DFT results

Calculations on HgCd5SSe5 (R3) with DFT (PBEsol) yield a formation energy from the elements of -0.52 eV per atom.

Calculations on MgAgAlTe3 (Cm) with DFT (PBEsol) yield a formation energy from the elements of -0.45 eV per atom.

With r2SCAN+SOC, we obtain for Ti3SiN2 (P63/mmc) a formation energy from the elements of -1.53 eV per atom.

Calculations on AlHf2B6 (P6/mmm) with MS2 yield a formation energy from the elements of -0.63 eV per atom.

With TPSS, we obtain for AgRb3F4 (Immm) (remark: doubtful: it includes the strain energy of another functional's geometry) a formation energy from the elements of -2.18 eV per atom.

With r2SCAN+D3(BJ)-ATM, we obtain for BeZn3S3Se (R3m) (remark: doubtful: it includes the strain energy of another functional's geometry) a formation energy from the elements of -0.99 eV per atom.

Calculations on AlRh2Nb (P4/mmm) with RPA@r2SCAN yield a formation energy from the elements of -0.79 eV per atom.

With PET-MAD-S 1.6 (machine-learned potential), we obtain for SrBaCl4 (P4/mmm) ((1,1) superlattice) a formation energy from the elements of -2.92 eV per atom.

Calculations on CdMg5Se6 (Cm) with hybrid DFT (HSE06) yield a formation energy from the elements of -1.30 eV per atom.

Calculations on Sc3CdC (Pm-3m) with DFT (PBEsol) yield a formation energy from the elements of -0.50 eV per atom.

Calculations on Cu2Rb3CsO4 (Amm2) with r2SCAN+rVV10 (remark: doubtful: it includes the strain energy of another functional's geometry) yield a formation energy from the elements of -1.14 eV per atom.

Calculations on SnPdSb2 (Cmmm) with PET-OMat-S (machine-learned potential) yield a formation energy from the elements of -0.19 eV per atom.

With BEEF-vdW, we obtain for HfZrTaCu (I4/mmm) a formation energy from the elements of 0.05 eV per atom.

Calculations on PbAg2Se2Te (Cmc21) with DFT (PBEsol) yield a formation energy from the elements of -0.04 eV per atom.

Calculations on Sr2Pd (I4/mmm) with LAK yield a formation energy from the elements of -0.40 eV per atom.

Calculations on WVP2 (Pmc21) with hybrid DFT (HSE06) yield a formation energy from the elements of -0.70 eV per atom.

Calculations on SnMg3Se4 (P4/mmm) with DFT (PBEsol) yield a formation energy from the elements of -1.00 eV per atom.

Calculations on SnNi2Zr (P63/mmc) with SCAN yield a formation energy from the elements of -0.60 eV per atom.

Calculations on W2VB2 (P4/mbm) with r2SCAN-L yield a formation energy from the elements of -0.50 eV per atom.

Calculations on W3Zr2TaC3 (P3m1) with PET-OMat-S (machine-learned potential) yield a formation energy from the elements of -0.35 eV per atom.

With DFT (PBEsol), we obtain for Ge3Si2 (R-3m) a formation energy from the elements of 0.02 eV per atom.

With SCAN, we obtain for Zr2CuAl (I4/mmm) (remark: doubtful: it includes the strain energy of another functional's geometry) a formation energy from the elements of -0.31 eV per atom.

With DFT (r2SCAN), we obtain for AlInHg2Br4 (Cm) a formation energy from the elements of -0.93 eV per atom.

With WC, we obtain for YLi2RbCl6 (R-3) (remark: doubtful: it includes the strain energy of another functional's geometry) a formation energy from the elements of -2.13 eV per atom.